Calculated properties

1. Rh5Cu (C2/m), (010) surface, 5.6 Å film: BEEF-vdW workfunction 5.2 eV
2. rock-salt lead telluride, Pt(Pb), site fraction 1/16: r2SCAN0 (remark: doubtful) total spin magnetic moment of the cell 2 μ_B, maximum site-projected spin moment 0.847 μ_B
3. CoPtCu (I4mm), (100) surface, 6.7 Å film: LDA DOS within ~0.2 eV of E_F 1.150 states/eV per atom, spin polarization near E_F -62.98 %, maximum site-projected spin moment 1.843 μ_B
4. hexagonal Al3TiHf2 (P6_3/mmc), (10-10) facet, 13.9-Å-thick slab: HSE06 workfunction 4.0 eV
5. orthorhombic Pt5RhTa6 (Immm), (001) facet, 5.9-Å-thick slab: r2SCAN+SOC calculated energy gap 0.0 eV
6. Au6Ag2Zn3 (C2/m): r2SCAN+D4+SOC volume per atom 16 Å^3/atom
7. monoclinic Al2Au3Sr3 (P2_1/m), Ag(Au) (8-fold site), site fraction 1/12: PBEsol ΔE_sub 1.0 eV
8. tetragonal AgSb3Te4 (I4/mmm): HSE06 formation enthalpy 0.0 eV atom⁻¹
9. monoclinic ZnCd2S2Te (Cm), (010) facet, 6.2-Å-thick slab: HSE06 electron affinity (EA) 3.5 eV
10. tetragonal RuMoNb2 (P4/mmm), Mo(Ru)[0], 32-atom supercell: r2SCAN DOS within ~0.4 eV of E_F 0.473 states/eV per atom
11. MgCd6ZnSe8 (I-4m2), neutral H interstitial, 32-atom cell, from the pure elements: WC (remark: doubtful: it includes the strain energy of another functional's geometry) formation enthalpy 1.5 eV
12. monoclinic Sc6AsP2Sb3 (C2/m): r2SCAN+SOC calculated energy gap 0.0 eV
13. ScSbSe (P4/nmm), (110) surface, 5.4 Å film: r2SCAN (remark: doubtful) DOS within ~0.2 eV of E_F 0.581 states/eV per atom
14. Zr4Ta2SiC4 (C2/m): r2SCAN volume per atom 15 Å^3/atom
15. orthorhombic AlAu2Sr2 (Fdd2), (100) facet, 5.4-Å-thick slab: LDA DOS within ~0.2 eV of E_F 0.801 states/eV per atom
16. tetragonal Au4VSc (P4/mmm), v(V)[0], 24-atom supercell: v2-sregTM DOS within ~0.4 eV of E_F 0.492 states/eV per atom, spin polarization near E_F 14.71 %, total spin magnetic moment of the cell 5.005 μ_B, maximum site-projected spin moment 2.078 μ_B
17. Hf6CuZn5 (Immm), (001) surface, 20.7 Å film: PBEsol workfunction 4.4 eV
18. HfNb2Sn (P21/m), (010) surface, 5.4 Å film: HSE12s calculated energy gap 0.0 eV
19. L12 AuCu3 (Pm-3m), W substituting for Au, 1 in 8: PBEsol cell parameter a 3.711 Å, average distance from the dopant site to its 12 nearest neighbors 2.594 Å, volume change per atom -0.305 %
20. tetragonal Al5RuMo2 (P4/mmm), Ag(Ru), site fraction 1/4: v2-sregTM DOS within ~0.4 eV of E_F 0.591 states/eV per atom
21. trigonal ZrLiCsF6 (P312), (11-20) facet, 8.2-Å-thick slab: r2SCAN specific surface energy 0.6 J/m2
22. HfTi5C3 (C2/m), Sc substituting for Hf, 1 in 4: PBEsol ΔE_sub 0.5 eV
23. trigonal AgScSe2 (P-3m1): HSE06 calculated energy gap 1.6 eV
24. tetragonal Al2NiNb (P4/mmm): HSE06 (remark: doubtful: it includes the strain energy of another functional's geometry) formation enthalpy -0.6 eV atom⁻¹